DFT results

crystal  space group  method  bulk modulus B$_0$ [GPa]
VNi$_6$Al  P4/mmm  DFT-r2SCAN  222
SrY$_2$Te$_4$  Cmcm  r²SCAN+rVV10  45
Al3RhO6  R3  DFT-r2SCAN  251
Mn4GaGeW2O12  P-1  r²SCAN+U  205